Computed values

Crystal  Symmetry  System  Functional  Result
TaCo2Al  Fm-3m  +1% biaxial strain in the (001) plane  PET-OMat-S (machine-learned potential)  energy relative to the unstrained structure 2.577 meV/atom; mean biaxial stress (tension positive) 3.237 GPa
rhombohedral BiBa<sub>2</sub>Br  R-3m  (0001) biaxial strain, ε<sub>∥</sub> = -3%, ε<sub>⊥</sub> = 0  PET-OMat-S (machine-learned potential)  energy relative to the unstrained structure 14.01 meV/atom; mean biaxial stress (tension positive) -1.766 GPa
cubic AlNi<sub>4</sub>U  F-43m  ε<sub>biax</sub> = +3% in the (001) plane  DFT (r2SCAN)  energy relative to the unstrained structure 14.82 meV/atom; mean biaxial stress (tension positive) 5.707 GPa
tetragonal ordered In<sub>0.2</sub>Sc<sub>0.8</sub>N  I4/m  ε<sub>biax</sub> = -0.75% in the (001) plane  PET-OMat-S (machine-learned potential)  energy relative to the unstrained structure 1.599 meV/atom; mean biaxial stress (tension positive) -2.929 GPa
rhombohedral ordered Cd<sub>0.75</sub>Zn<sub>0.25</sub>S<sub>0.5</sub>Te<sub>0.5</sub>  R3m  (0001) biaxial strain, ε<sub>∥</sub> = +1%, ε<sub>⊥</sub> = 0  DFT (r2SCAN)  energy relative to the unstrained structure 2.061 meV/atom; mean biaxial stress (tension positive) 1.127 GPa
CaWMnP2  I-4m2  -2% uniaxial strain along [100]  PET-OMat-S (machine-learned potential)  energy relative to the unstrained structure 0.426 meV/atom; uniaxial stress (tension positive) -0.411 GPa
hexagonal delafossite CuScO<sub>2</sub>  -  +1.5% uniaxial strain parallel to [0001]  DFT (r2SCAN)  energy relative to the unstrained structure 2.773 meV/atom; uniaxial stress (tension positive) 4.771 GPa
BaCaSr2Zn2Bi4  Cm  +1.5% biaxial strain in the (001) plane  DFT (PBEsol)  energy relative to the unstrained structure 2.456 meV/atom; mean biaxial stress (tension positive) 0.833 GPa